When a surface Al atom (bonded to 3 O and H; 0.3 Å above the adsorbate-free surface's top heavy atom) beside intact adsorbed BH3 on pristine (0001) facet of α-phase Al₂O₃ (surface coverage 0.73 nm⁻²) is calculated with r2SCAN ΔSCF on r2SCAN+rVV10 geometries (remark: its lab check passed, but had no case like this), the aluminum 2p3/2 core-electron binding energy shift (ΔCEBE) from the same level in the substrate is 0.27 eV, the Al 2p3/2 initial-state shift vs. the substrate line is -0.08 eV and the final-state component of the Al 2p3/2 CLS (referenced to the substrate line) is 0.35 eV.